First-principles data

Formula; Symmetry; Case; Method; Remark; Result; expt.
Ga2PoS4; #87; -; r2SCAN meta-GGA; -; "density 4.544 g/cm³; mean distance to the nearest neighbour 2.366 Å; lattice constant a 7.524 Å; lattice constant c 6.153 Å; mean distance from Ga to its 4 nearest neighbours 2.298 Å"; -
AsHMgRa; #156; -; HSE06 hybrid DFT; -; calculated band gap 2.55 eV; -
NSi; #58; -; AM05; -; "mean electronic relative permittivity 5.272; long-wavelength refractive index (mean over directions) 2.296"; NSi (phase not stated): refractive index 2.2 (at 1550 nm, LPCVD film, nominal composition)
AuTi3; #123; -; GGA-PBEsol; without LO-TO splitting; top optical phonon 282 cm-1; -
2H-S2Sn; -; -; sX-LDA; -; calculated band gap 1.91 eV; band gap 2.3 eV (hexagonal)
Cd2RaSb2; #164; under 4 GPa pressure; PET-MAD-S 1.6 (machine-learned potential); -; volume 31.5 Å³/atom; -
IrPt10Rh; #139; -; r2SCAN+D3(BJ)-ATM+SOC; -; density of states within about 0.4 eV of the Fermi level 1.342 states/eV per atom; -
fergusonite LaNbO4; #15; -; GGA-PBEsol; -; "lowest optical phonon at the zone centre (negative if imaginary) 111.3 cm⁻¹; mean lattice thermal conductivity at 300 K 3.357 W/(m K); mean lattice thermal conductivity at 300 K with a single isotope of each element 3.358 W/(m K)"; -